DFT results

With DFT-r2SCAN, we obtain for Ga$_2$Al$_2$N$_3$As (P3m1, No. 156) (+2% biaxial strain in the (0001) plane) a strain along the (0001) plane normal of -1.415 %.
With DFT-r2SCAN, we obtain for Zr$_4$Si$_2$CN (P$\bar{3}$m1, No. 164) (-2.25% biaxial strain in the (0001) plane) a strain along the (0001) plane normal of 1.927 %.